Computed values

TiTaBi2 (space group P4bm) | r2SCAN+rVV10 | highest magnetic moment on any atom: 1.20 μB | saturation magnetization: 0.00 T | magnitude of the spin polarization at the Fermi level: 6 %
intermetallic Fe2Ni2Ir (space group P63/mmc) | r2SCAN | highest magnetic moment on any atom: 3.05 μB | saturation magnetization: 1.56 T | magnitude of the spin polarization at the Fermi level: 58 % | energy of the lowest non-ferromagnetic order relative to the ferromagnetic state: 18 meV per magnetic atom